Computed values

Ag₃₂N₁₅S₈O₁₆F (P1); r2SCANh; theoretical smallest valence-to-conduction band separation at the same k-point: 1.81 eV; theoretical electronic band gap Eg with SOC included: 1.78 eV; theoretical density: 6.30 g/cc; formation energy ΔEcp relative to the most competing phases: 417 meV atom⁻¹
Pt₄HgSn₇ intermetallic (P4̄3m); DFT-r2SCAN; G-modulus: 28 GPa; Young's modulus of elasticity: 77 GPa
CaAg₂SnO₄ (calcium silver tin oxide) (C2/c); r2SCAN+rVV10; heat of formation: -1.65 eV atom⁻¹
ordered Ga₀.₅Al₀.₅GeTe₀.₂₅Se₀.₇₅ (R3m); DFT-r2SCAN; theoretical density: 4.54 g/cc; formation energy ΔEcp relative to the most competing phases: 26 meV atom⁻¹; atomization energy per atom: 3.66 eV atom⁻¹
4H-SrMnO3 (P63/mmc); DFT-r2SCAN; heat of formation: -2.64 eV atom⁻¹
Pb₇PdCr₈O₃₂ (lead palladium chromium oxide) (P1); DFT-r2SCAN; G-modulus: 19 GPa; Young's modulus of elasticity: 48 GPa
CaMgSe2 (Fd-3m); G0W0 with spin-orbit coupling; theoretical energy gap: 4.16 eV
RaIrAl4 (Pmma); DFT-r2SCAN; magnetic moment: 0.00 μB/atom
SrGd₁₁Cu₃ThO₂₄(011) surface (P1); DFT-r2SCAN (remark: may be polar); surface energy per unit area: 1.11 J m-2
Al₂SnS₄ (aluminum tin sulfide) (I422); DD-r2SCANH with spin-orbit coupling; bandgap difference (lowest direct − fundamental, DD-r2SCANH): 0.32 eV
ScNi₁₄Si (scandium nickel silicide) (P4/mmm), (101) slab; DFT-r2SCAN (remark: on the ScNi7 side of (101), next to Ni and Sc); energy of dissociatively adsorbed NH₃ with adjacent fragments, using the r²SCAN functional: -1.56 eV
BaGeC (Cmcm); DFT (LDA); compression modulus: 58 GPa
Rb3AuO (Pnma); DFT-HSE06; theoretical energy gap: 1.09 eV
CaMg₉Si₁₀As₂₀ (P2₁); DFT-r2SCAN; heat of formation: -0.43 eV atom⁻¹
GaHfSe3 (P-3m1); r2SCAN+rVV10; heat of formation: -1.20 eV atom⁻¹
LiCaLuMg₃N₄ (Pc); DFT-HSE06; theoretical energy gap: 3.47 eV